Ba2Ge2AsP3 (space group #5) by r2SCAN -> bulk modulus 49 GPa
CsRbY2Se4 (space group #187) by PBEsol (remark: without LO-TO splitting) -> highest Γ-point phonon frequency 225 1/cm